DFT results

Q: What does rev-vdW-DF2 give for the CH3CH2OH* → CH3CHOH* + H* step on ruthenium(0001) carrying 1.9 preadsorbed 1,3-cyclohexadiene (chd) molecules per nm² (1.59 nm² cell, chd: 1,3-cyclohexadiene) (remark: this method missed its lab check on clean surfaces' barriers; the clean surface's cell may differ in width)?
A: The change in transition-state energy from the clean surface, with both energies relative to the gas is 0.25 eV.

Q: What does rev-vdW-DF2 give for N2O(ads) → N2(ads) + O(ads) on Ir(111) with 1.9 nm⁻² of preadsorbed hexafluoroacetylacetonate (1.61 nm² cell, hfac: hexafluoroacetylacetonate) (remark: this method missed its lab check on clean surfaces' barriers; the clean surface's cell may differ in width)?
A: The change in transition-state energy from the clean surface, with both energies relative to the gas is 0.13 eV.